At the r²SCAN level, a neutral Zn-site vacancy (V_Zn) in cubic Ni2Zn3Si (space group Fd-3m) (Zn-rich) shows an E_form of 1.19 eV.
At the r²SCAN+rVV10 level, the monoclinic CuSiF6·4H2O (111) surface (space group P21/c) (terminated by F over 2 H, from the bulk band edges) shows a valence band maximum below the vacuum level of 7.01 eV.